reaction of Mo(C6H6)2 gas with 12 HCOOH gas to form solid molybdenum, 24 CO(g) and 18 H2(g) by RPBE//rev-vdW-DF2 (remark: this method missed its lab check, putting depositions too far uphill) → ΔE_rxn (electronic) 23.76 eV, Gibbs free energy change at 200 °C for gaseous reactants and products each at 1 bar -0.51 eV, Gibbs free energy change at 300 °C for gaseous reactants and products each at 1 bar -4.58 eV, Gibbs free energy change at 400 °C for gaseous reactants and products each at 1 bar -8.67 eV